- Hf5CuPb3 (P63/mcm), (21-30) surface: DFT-r2SCAN work function 4.23 eV
- In11S16 (P-4m2), (111) surface: r2SCAN+rVV10 work function 5.75 eV